First-principles data

According to PET-OMat-S (machine-learned potential), NiCoTiZrGe2 (Pm, monoclinic) has a formation energy per atom of -0.7 eV atom⁻¹.

According to rVV10, a neutral Se-on-S antisite (site 1 of 3) in ZrSnS3Se (Cm) (36-atom cell) has a density of electronic states g(E) within roughly 0.4 eV on either side of the Fermi level of 0.260 states/eV per atom.

According to r2SCAN+rVV10, the (11-20) face of NiRh3Ru4 (P-6m2, hexagonal) (6.7 Å film) (remark: doubtful: it includes the strain energy of another functional's geometry) has a surface energy γ of 3.4 J/m^2.

At the BLYP level, CoRu2 (P-6m2, hexagonal) shows a net magnetization of 0.4 μB per atom.

At the PET-OMat-S (machine-learned potential) level, Cr2W (P6_3/mmc, hexagonal) shows a second-order elastic constant C44 of 40.61 GPa, a VRH Poisson's ratio of 0.391, a polycrystalline longitudinal sound velocity of 5.095 km s⁻¹, an isotropic aggregate VS of 2.152 km s⁻¹ and a Debye temperature derived from elastic moduli of 307.0 K.

According to PBEsol, neutral N on the S site (N_S) in SnSc4N2S (P-6m2, hexagonal) (32-atom cell) has a density of electronic states g(E) within roughly 0.4 eV on either side of the Fermi level of 0.339 states/eV per atom.

According to mBEEF, the (1 1 0) face of AgP3O8 (C2/m, monoclinic) (4.1 Å film) has a conduction band minimum below the vacuum level of 3.7 eV.

According to r2SCAN, Al3Ni3Fe2 (Amm2, orthorhombic) (remark: doubtful) has an incompressibility of 170 GPa.

According to PBEsol, neutral H at an interstitial site (H_i) in MoW (P4/nmm, tetragonal) (32-atom cell) has a density of electronic states g(E) within roughly 0.4 eV on either side of the Fermi level of 0.597 states/eV per atom.

At the r2SCAN level, Au replacing Ru (Au_Ru) in InRuNb6 (Pm-3, cubic) (1 in 4) shows a lattice constant a of 5.231 Å, a ⟨dNN⟩ (dopant site, 12-fold coordination) of 2.958 Å and a relative variation of the volume per atom of 0.727 %.

At the PBEsol level, Pt9Ti2Sc (P4/mmm, tetragonal) shows a density of electronic states g(E) within roughly 0.4 eV on either side of the Fermi level of 0.399 states/eV per atom.

According to HSE06, neutral H at an interstitial site (H_i) in CaTi2O4-type iron chromite (42-atom cell) has a M_tot per cell of 1 μ_B and a maximum spin magnetic moment on a single atom of 3.530 μ_B.

At the PBEsol level, Ba4Sn2SiGe9 (Cm) shows a density of electronic states g(E) within roughly 0.4 eV on either side of the Fermi level of 0.417 states/eV per atom and an alloy formation enthalpy from the Cm parent compounds Ba4Sn3Ge9 and Ba4Si3Ge9 of 5.287 meV per atom.

At the PBEsol+DMFT level, V3NbTa2N6 (P-6, hexagonal) shows a maximum PM-phase persistent d-shell moment of 0.141 μ_B and a maximum equal-time d-shell moment of 1.732 μ_B.

At the PBEsol level, Si replacing Al (Si_Al) (site 2 of 5) in Al5Ga3N7P (P3m1, trigonal) (1 in 15) shows a lattice constant a of 3.191 Å, a cell parameter along the c axis of 21.25 Å, a ⟨dNN⟩ (dopant site, 4-fold coordination) of 1.805 Å and a relative variation of the volume per atom of -0.391 %.

According to rVV10, I substituting for S in Zr3SSe4Te (P3m1) (1 in 4) has a ΔE_sub of 0.8 eV.

At the r2SCAN level, a film, in (001) orientation, of Cu4MgP2 (about 9 Å thick (on the ordered crystal's own axes)) shows a vacuum work function of 4.9 eV.

According to r2SCAN, neutral interstitial N (N_i) in AlIn4N2As3 (P1, triclinic) (30-atom cell) has a density of electronic states g(E) within roughly 0.4 eV on either side of the Fermi level of 0.209 states/eV per atom.

According to r2SCAN, the (1 1 0) face of Hf4CN3 (P4/mmm, tetragonal) (11.3 Å film) has a surface energy γ of 1.7 J/m^2.

According to r2SCAN+SOC, GaInCu2Pd2Hf2 (P-4m2, tetragonal) has a density of electronic states g(E) within roughly 0.4 eV on either side of the Fermi level of 0.359 states/eV per atom.

According to HSE03, Se replacing O (Se_O) (4-fold site) in post-perovskite calcium iridate (1 in 18) has a density of electronic states g(E) within roughly 0.4 eV on either side of the Fermi level of 0.301 states/eV per atom.

At the r2SCAN+D3(BJ) level, a freestanding sheet of MgS2C2O6F6 (R-3, rhombohedral) (1 layer) shows an ionization potential of 8.4 eV.

According to r2SCAN, the (10-10) surface of MgY2Rh3 (P-3m1) (8.1 Å film) has a surface energy γ of 1.6 J/m^2.

According to LDA, Ir substituting for Ag in AgCu2PS4 (Pmn21) (1 in 4) has a calculated HOMO-LUMO gap of 0.000 eV.